Computed values

* La2ZrTe5 (Pnma): r²SCAN+rVV10 EFG V_zz (La) 5.38 ×10²¹ V/m², asymmetry parameter of the electric field gradient at La 0.08, size of the La NMR quadrupolar coupling C_Q 26.8 MHz, highest zero-field quadrupole resonance frequency of the La nuclei 5.73 MHz, EFG V_zz (Zr) 5.13 ×10²¹ V/m², asymmetry parameter of the electric field gradient at Zr 0.64